Calculated properties

LaAu9Zn3 in P-1, neutral V_Au (12-fold site), 26-atom supercell, referenced to the pure elements | SOGGA (remark: doubtful: it includes the strain energy of another functional's geometry) | defect formation enthalpy ΔH_f: 1.15 eV